Simulation summary

compound  case  method  remark  result
Sc(cyclo[C(CH2)CHCHCHCH])(MeCp) adsorbed on Sc/Si-terminated ScSi(010) (axes c < a < b)  -  optB88-vdW//rev-vdW-DF2  the same calculation in rev-vdW-DF2 missed its lab check  formation energy relative to Sc(s), CH$_4$(g) and H$_2$(g) 8.74 eV
perovskite SrTiO3 with 1 Ba for Sr in 4 formula units  (001) film at +1% biaxial strain, space group Pmm2, pseudocubic axes a ≤ b  r2SCAN+rVV10  not checked against measurements; for one orientation of the dopants  a-axis lattice constant 3.963 Å; lattice parameter b 3.963 Å; lattice parameter c 3.892 Å; V$_f$.u. 61.14 Å^3; mean bridging-anion bond angle between neighbouring octahedra 173.7 °
gas-phase reaction Ta(NtBu)(NEtMe)3 + NH3 → Ta(NtBu)(NH2)(NEtMe)2 + HNEtMe  -  transition-state theory on ωB97M-V//PBE0-D3(BJ)  not checked against measurements; the barrier from the reactants' complex may be much higher  common logarithm of the pseudo-unimolecular rate constant in s⁻¹ at 200 °C with the co-reactant at 100 Pa -1.9; common logarithm of the pseudo-unimolecular rate constant in s⁻¹ at 300 °C with the co-reactant at 100 Pa -1.3; common logarithm of the pseudo-unimolecular rate constant in s⁻¹ at 400 °C with the co-reactant at 100 Pa -0.8
the gas-phase reaction W(NtBu)2H2 → W(NtBu)2H + H  -  PBE0-D3(BJ)  not checked against measurements  bond dissociation enthalpy (BDE) at 298 K 330.2 kJ mol⁻¹; entropy of reaction, ΔS$_{rxn}$ (T = 298 K, P = 1 bar) 124 J/(mol K)
gaseous Ge(OH)2  name: dihydroxogermanium  ωB97M-V//ωB97X-D3(BJ)  not checked against measurements  vertical ionization potential 10.26 eV; AIE 9.72 eV; EA_adiab 0.04 eV; negative-ion vertical detachment energy 0.48 eV
gas-phase reaction HfCpCl3 + cyclo[OSiH2OSiH2] → Hf(OSiH2OSiH2Cl)CpCl2  second reactant: a molecular model of a siloxane ring of two Si; surface modeled: silica  transition-state theory with Eckart tunneling on ωB97M-V//ωB97X-D3(BJ)  not checked against measurements; overstated, as the saddle lies below the reactants  log10 of the high-pressure-limit rate constant (cm³ molecule⁻¹ s⁻¹) at 100 °C -10.6; log10 of the high-pressure-limit rate constant (cm³ molecule⁻¹ s⁻¹) at 200 °C -11.6; log10 of the high-pressure-limit rate constant (cm³ molecule⁻¹ s⁻¹) at 300 °C -12.3; log10 of the high-pressure-limit rate constant (cm³ molecule⁻¹ s⁻¹) at 400 °C -12.8
tetragonal Hf$_{0.5}$Zr$_{0.5}$O$_2$ in P42/nmc with La at 12.5% and Ge at 6.25% of the cation sites and O vacancies at 3.12% of the O sites for charge neutrality  stress-free, one quasi-random Hf13Zr13La4Ge2O62 cell  LDA  the same calculation in r2SCAN+rVV10 missed its lab check; the tetragonal cell is distorted, and is tetragonal only on average  relative energy with respect to the ferroelectric Pca2_1 phase -39.2 meV per formula unit
clean W(110)  reaction HfI4 → HfI3* + I* at a full inhibitor layer of bis(dimethylamino)dimethylsilane (bound by SiMe2(NMe2)2 → SiC4H12N* + C2H6N*; 1.3 per nm²), 1.48 nm² cell  r2SCAN+rVV10  not checked against measurements; the inhibitors move aside, over an unknown barrier; the top may be a constrained point on the way into the layer  transition-state energy referenced to the reactants at infinite separation 0.39 eV; shift of the transition-state energy by the inhibitor, inhibited less uninhibited surface, each at its best site 5.59 eV
gaseous [TaCl5]2  -  PBE0-D3(BJ)  -  shortest centre–ligand Ta–Cl bond length 2.259 Å; largest Ta-Cl separation between central Ta and a ligand Cl 2.550 Å; q$_{IAO}$ of the central Ta 1.26 e; q(Ta) of the central atom from Bader analysis 2.64 e; intramolecular distance between the two central atoms 3.955 Å
the gas-phase reaction CH3CH2OH + cyclo[OSiH2OSiH2] → CH3CH2OSiH2OSiH2OH  second reactant: a molecular model of a siloxane ring of two Si; surface modeled: silica  ωB97X-D3(BJ)  -  298 K reaction entropy at 1 bar -136.8 J/(mol K); zero-point energy correction to the reaction enthalpy 4.8 kJ mol⁻¹
an isolated pair of neutral H and Sr atoms  lowest electronic state found, positive if the Sr end is positive  scalar-relativistic r2SCAN  -  dipole moment at a separation of 1.2 Å 1.21 D; dipole moment at a separation of 1.3 Å 1.31 D; dipole moment at a separation of 1.4 Å 1.42 D; dipole moment at a separation of 1.5 Å 1.56 D; dipole moment at a separation of 1.6 Å 1.74 D
process CF$_3$Cl(g) + e⁻ → CF$_3$(g) + Cl⁺(g) + 2e⁻  -  r2SCAN-D4//ωB97X-D3(BJ)  -  E$_{th}$ (thermochemical, 0 K) 16.61 eV